Computed values

HSE predicts that a neutral missing zinc atom (v_Zn) in tetragonal N2TiZn (I-42d, no. 122) (40 atoms per supercell, pure elements as reference) (remark: doubtful: it includes the strain energy of another functional's geometry) has a defect formation enthalpy ΔHf of 6.08 eV. LDA predicts that a neutral missing arsenic atom (v_As) (site 5 of 5) in rhombohedral As5In8P3 (R3m, no. 160) (48 atoms per supercell, pure elements as reference) (remark: doubtful: it includes the strain energy of another functional's geometry) has a defect formation enthalpy ΔHf of 2.61 eV.